Simulation summary

[LAK on r2SCAN geometries] non-crystalline InGaZnO4 formed by cooling at 270 kelvin per picosecond, Zn atom (bonded to 4 O and 1 H; to 4 O without the defect; 1.97 Å from the defect) at interstitial H (charge -1; as H on metal; nearest metals Ga at 1.8 Å, Zn at 1.8 Å, Zn at 2.0 Å, Ga at 2.7 Å and In at 3.5 Å) (remark: such values missed their lab check; a learned potential made the glass; usually not the lowest form at this charge): ⁶⁷Zn NQCC (C_Q) = 7.5 MHz